First-principles data

We ran r2SCAN on BiTlLi2O4 [No. 121] and found that its formation energy is -1.36 eV/atom.
When Ta2W2Cu [I4/mmm] is calculated with LDA, the formation energy is 0.07 eV/atom.
When Al2MnCr3 [No. 99] is calculated with PBEsol, the formation energy is -0.17 eV/atom.
We ran HSE06 on Zn2Ni2MoTi [No. 164] and found that its formation energy is -0.17 eV/atom.
We ran PBEsol on Au3In2Sb5 [No. 160] and found that its formation energy is 0.12 eV/atom.
We ran LDA on AlGaInAs3 [No. 9] and found that its formation energy is -0.34 eV/atom.
When Ag3ZrSc2 [No. 123] is calculated with r2SCAN+SOC, the formation energy is -0.17 eV/atom.
We ran rev-vdW-DF2 on SnZr3Se8 [No. 166] (remark: doubtful: it includes the strain energy of another functional's geometry) and found that its formation energy is -1.06 eV/atom.
We ran PBEsol on CoBe5 [No. 216] and found that its formation energy is -0.19 eV/atom.
We ran PBEsol on ZnBaGe [No. 194] and found that its formation energy is -0.51 eV/atom.
When CsK2InCl6 [R-3] is calculated with r2SCAN, the formation energy is -1.93 eV/atom.
We ran OFR2 on ZrAgCu4 [F-43m] and found that its formation energy is -0.17 eV/atom.
We ran r2SCAN+D3(BJ) on MoCu2Br6 [No. 148] and found that its formation energy is -0.71 eV/atom.
When W3VN4 [Pm] is calculated with HSE06 (remark: doubtful: it includes the strain energy of another functional's geometry), the formation energy is -0.27 eV/atom.
When Sc6BiAs2Se3 [C2/m] is calculated with PBEsol, the formation energy is -1.44 eV/atom.
We ran PET-MAD-S 1.6 (machine-learned potential) on Sn2GeSi6C [No. 8] and found that its formation energy is 0.30 eV/atom.